Simulation summary

Ga3BP4 (Amm2) / HSE06 / formation energy -0.33 eV per atom